First-principles data

HfZr3C2 in R-3m was studied in r²SCAN+rVV10, where its average volume per atom equals 17 Å³ per atom.
Mn5Si3-type Y5Si3 was studied in r²SCAN, where its mean formation energy of a set of vacancies equals 1.83 eV.